Li2GeF6 in P42/mnm, interstitial F by r2SCAN with HSE06 band edges → number of singly occupied orbitals in the +1 charge state 0.00, number of singly occupied orbitals in the 0 charge state 1, number of singly occupied orbitals in the -1 charge state 0.00
zircon-type YAsO4 in I41/amd, As vacancy by r2SCAN with HSE06 band edges (remark: further charges may be stable) → number of singly occupied orbitals in the -4 charge state 1, number of singly occupied orbitals in the -5 charge state 0.00
magnesium germanium nitride in Cm, No. 8, nitrogen-on-germanium antisite defect, at (0.5, 0, 0.51), Wyckoff 2a by r2SCAN with HSE06 band edges → number of singly occupied orbitals in the +1 charge state 0.00, number of singly occupied orbitals in the 0 charge state 1, number of singly occupied orbitals in the -1 charge state 0.00
SrMg₂S₃ in P3̄m1, No. 164, lithium incorporated on the magnesium sublattice by r2SCAN with HSE06 band edges (remark: further charges may be stable) → number of singly occupied orbitals in the 0 charge state 1, number of singly occupied orbitals in the -1 charge state 0.00
Bi₂₅GaO₃₉ in P1, No. 1, lead incorporated on the bismuth sublattice, at (0.25, 0.07, 0.58), Wyckoff 1a by r2SCAN with HSE06 band edges (remark: further charges may be stable) → number of singly occupied orbitals in the +2 charge state 1, number of singly occupied orbitals in the 0 charge state 1, number of singly occupied orbitals in the -1 charge state 0.00
wolframite-type MgMoO4 in P2/c, interstitial H by r2SCAN with HSE06 band edges (remark: further charges may be stable) → number of singly occupied orbitals in the +1 charge state 0.00, number of singly occupied orbitals in the 0 charge state 1
CdGaSbSe in R3m, Cd vacancy by r2SCAN+rVV10 with HSE06 band edges (remark: further charges may be stable) → number of singly occupied orbitals in the -1 charge state 1, number of singly occupied orbitals in the -2 charge state 0.00
PtP₂O₆ in Pmna, No. 53, sulfur incorporated on the oxygen sublattice, 8i position, fractional coordinates 0.11, 0.26, 0.83 by r2SCAN with HSE06 band edges → number of singly occupied orbitals in the +1 charge state 1, number of singly occupied orbitals in the 0 charge state 0.00
magnesium metaniobate in Pbcn, No. 60, niobium-on-magnesium antisite defect by r2SCAN with HSE06 band edges (remark: further charges may be stable) → number of singly occupied orbitals in the +3 charge state 0.00, number of singly occupied orbitals in the +2 charge state 1, number of singly occupied orbitals in the +1 charge state 2, number of singly occupied orbitals in the 0 charge state 3, number of singly occupied orbitals in the -1 charge state 2, number of singly occupied orbitals in the -3 charge state 2
Lu4Zr3O12 in P1, interstitial Zr by r2SCAN with HSE06 band edges → number of singly occupied orbitals in the +4 charge state 0.00, number of singly occupied orbitals in the +3 charge state 1, number of singly occupied orbitals in the +2 charge state 2, number of singly occupied orbitals in the +1 charge state 1, number of singly occupied orbitals in the 0 charge state 0.00, number of singly occupied orbitals in the -1 charge state 1
Ga₃AlN₄ in Cm, No. 8, aluminum vacancy defect by r2SCAN with HSE06 band edges → number of singly occupied orbitals in the +3 charge state 0.00, number of singly occupied orbitals in the +1 charge state 0.00, number of singly occupied orbitals in the 0 charge state 3, number of singly occupied orbitals in the -1 charge state 2, number of singly occupied orbitals in the -2 charge state 1, number of singly occupied orbitals in the -3 charge state 0.00
In4Sn3O12 in P1, interstitial O by r2SCAN with HSE06 band edges → number of singly occupied orbitals in the +3 charge state 1, number of singly occupied orbitals in the +2 charge state 0.00, number of singly occupied orbitals in the +1 charge state 1, number of singly occupied orbitals in the 0 charge state 0.00, number of singly occupied orbitals in the -2 charge state 0.00